[DFT (PBE)] TaAsP (Pmmn), 2 + 2 superlattice: density of states within about 0.4 eV of the Fermi level = 0.440 states/eV per atom
[DFT (LDA)] Zr6AlSn (Pm-3): density of states within about 0.4 eV of the Fermi level = 1.254 states/eV per atom
[DFT (PBE)] AlInMnNi (P4/mmm), 2 + 2 superlattice: density of states within about 0.4 eV of the Fermi level = 0.557 states/eV per atom, spin polarisation near the Fermi level = -5.55 %, largest spin moment on one atom = 2.717 μB
[DFT (PBEsol)] HfTiN (Cmmm), 1 + 1 superlattice: density of states within about 0.4 eV of the Fermi level = 0.492 states/eV per atom